First-principles data

| compound | space group | functional | energy of mixing ΔE_mix (reference states: HfZr3S8 and HfZr3Se8, both in space group C222) [meV atom⁻¹] |
|---|---|---|---|
| HfZr3Se4S4 | C2 | DFT (LDA) | 17.14 |